Within r²SCAN, an O atom (bonded to 2 In and 2 Zn; 2.63 Å from the defect) at interstitial H (charge +1; as a hydroxyl; nearest metals Zn at 2.4 Å, Zn at 2.4 Å, In at 2.7 Å, In at 2.7 Å and In at 2.7 Å) in a-InGaZnO₄ (low density, 5.24 g/cc) (remark: such values missed their lab check; a learned potential made the glass) is found to have a nuclear quadrupole coupling constant C_Q of ¹⁷O of -1.29 MHz and a η (EFG) of 0.17.